Compound; Space group; System; Method; Remark; Segregation energy per Se atom from the bulk to the relaxed fracture surface (negative for an embrittler) [eV]; Relative shift of the relaxed separation work from the pure-crystal value [%]; Relaxed W_sep (total for the two surfaces) [J/m2]
AlN; P63mc; cleavage through a sheet of Se on N sites in the (10-10) plane, wurtzite structure, 1.62 Se per nm² or 1 per 4 primitive cells of the plane, neutral cell, cut between atomic planes 1.79 Å apart, with Al and N outermost on both sides; HSE06 on r2SCAN geometries; "not checked against measurements; may depend on the slab's thickness"; -5.30; -29.4; 3.30